{"formula": "CaMo2O4", "sg": "Fd-3m", "case": "(211) surface", "xc": "r2SCAN+U+rVV10", "remark": "may be polar", "surface formation energy [J/m^2]": 1.81}